Computed values

| Crystal | Symmetry | Case | Method | E$_{surf}$ [J/m2] |
|---|---|---|---|---|
| orthorhombic Mo$_8$TaTi$_3$ | Immm | (001) face, film 14.3 angstroms in thickness | PET-OMat-S (machine-learned potential) | 3.49 |